Simulation summary

We ran HSE on an Os_In center in bixbyite In2O3 [Ia-3] (global-minimum configuration found for each charge state) (remark: not checked against measurements) and found that its ε(2+/+) − E_v is 2.12 eV, its linear pressure coefficient of ε(+2/+1) − E_VBM is -11 meV/GPa and its pressure coefficient of E_C − ε(+2/+1) is 48 meV/GPa.
When the C11b MoSi2(110) / 2.8 Cl atoms per nm² / C11b MoSi2(110) junction (listed from the bottom up, close-packed rows parallel) is calculated with RPBE (remark: the same calculation in r2SCAN missed its lab check; an idealized interface; the parted faces rebuild), the separation energy per unit area at the weakest plane is 2.05 J m-2.
When an O vacancy near the interface of amorphous ZrO2 on amorphous Al2O3 (0.1 Å into the amorphous Al2O3 from interface 1, total charge 0, reaction: the O vacancy + H2 → 2 H on its cations) is calculated with HSE (remark: one path at one site in one model; the start was held apart, and is no minimum; the H2 is bound to the site; not checked against measurements), the reaction energy is -1.33 eV.
When the gas-phase reaction Ti(OMe)4(NMe3) → Ti(OMe)4 + NMe3 is calculated with CCSD(T)//PBE0-D3(BJ) (remark: not checked against measurements), the bond dissociation energy at 298 K (as an enthalpy) is 75.2 kJ mol⁻¹.
When an In atom (with a share of the trapped electrons; neighbours O at 2.19, 2.28, 2.34 and 2.63 Å; nearest metal In at 3.36 Å; 1.83 Å from the defect) at an O vacancy (charge 0; the missing O was bonded to 2 In and 2 Zn; nearest metals In at 1.8 Å, In at 2.2 Å, Zn at 2.4 Å, Zn at 3.0 Å and Zn at 3.4 Å) in In-Ga-Zn oxide (amorphous, 1:1:4 metal atomic ratio) is calculated with HSE06 ΔSCF on r2SCAN geometries (remark: not checked against measurements; a learned potential made the glass; it may ionize in a larger cell), the ΔBE(In 3d) relative to the In mean in the defect-free film is -0.53 eV.
We ran a collision-limit estimate on ωB97M(2)//PBE0-D3(BJ) on the gas-phase reaction AlH2(OEt) → AlH2 + OEt (remark: not checked against measurements) and found that its log10 of the upper-bound first-order rate constant (s⁻¹) in the high-pressure limit at 200 °C is -35.0, its log10 of the upper-bound first-order rate constant (s⁻¹) in the high-pressure limit at 300 °C is -25.7 and its log10 of the upper-bound first-order rate constant (s⁻¹) in the high-pressure limit at 400 °C is -19.1.
When the reaction OH* + aniline → NHPh* + H2O on hydroxylated monoclinic ZrO2(-111) facet bearing 4.5 bridging OH groups per square nanometer (1.33 nm² surface unit cell, gas-phase pressure of 10 Pa) is calculated with transition-state theory on rev-vdW-DF2//r2SCAN+rVV10 (remark: not checked against measurements), the E_A (Arrhenius) for volatile product desorption at 250 °C is 1.03 eV and the log10[k_des(product) (s⁻¹)] at 250 °C is 6.9.
When an O atom (bonded to 1 B at 1.37 Å and 1 Si at 1.68 Å with an angle of 150°; bonded to the added B; 0.7 Å into the amorphous Si4O5N2 from the interface) at a Si dangling bond (backed by two N and one O) with B in place of the Si (charge 0; 1.6 Å into the amorphous Si4O5N2 from the interface) in a stack of Si4O5N2 layer on the (001) surface of silicon is calculated with HSE06 ΔSCF (remark: atoms' shifts narrowly missed their lab check; one small model of the interface), the O 1s core-level shift relative to the same atom in the defect-free structure is 0.35 eV.
We ran r²SCAN on hexagonal Cd2Lu [P6/mmm] (remark: not checked against measurements; the lattice has imaginary phonons at 295 K in one or more functionals) and found that its open Fermi surface sheets as a percentage of total Fermi surface area is 90 % and its closed hole pockets, proportion of FS area is 9 %.
We ran ωB97M-V//ωB97X-D3(BJ) on the gas-phase dissociation MoCpH → MoCp + H (remark: not checked against measurements; a ground state's spin is unsure) and found that its energy required to break the bond at T = 0 K is 3.12 eV.
When an In atom (bonded to 5 O; 3.59 Å from the defect) at an O vacancy holding one H (charge -1; as H on metal; the missing O was bonded to 2 In, 1 Ga and 1 Zn; nearest metals Ga at 1.8 Å, Zn at 1.9 Å, In at 2.3 Å, In at 3.5 Å and In at 3.6 Å) in melt-quenched amorphous InGaZnO4 (quench rate 270 K/ps) is calculated with LAK on r2SCAN geometries (remark: such values missed their lab check, which had only other elements; a learned potential made the glass; metals trap two of the electrons, and in HSE06 such forms are almost never as stable as charge +1; includes a lasting rearrangement of the glass), the ¹¹⁵In nuclear quadrupole coupling constant (C_Q) is -137 MHz.
When the reaction Si3H8(g) → Si2H5* + SiH3* (dissociative adsorption) at the two atoms of the upper terrace's last dimer (bare Si and bare Si) on otherwise H-covered Si(001)-(2×1) with SB steps (rebonded) (4.73 nm² simulation cell) is calculated with transition-state theory on RPBE//r2SCAN+rVV10 (remark: r2SCAN+rVV10 missed its lab check on barriers), the common logarithm of the barrier-crossing frequency per free site, in s⁻¹, from the gas at 1 Torr and 400 °C is -4.5, the common logarithm of the barrier-crossing frequency per free site, in s⁻¹, from the gas at 1 Torr and 600 °C is -3.3, the common logarithm of the barrier-crossing frequency per free site, in s⁻¹, from the gas at 1 Torr and 800 °C is -2.5 and the common logarithm of the barrier-crossing frequency per free site, in s⁻¹, from the gas at 1 Torr and 1000 °C is -1.9.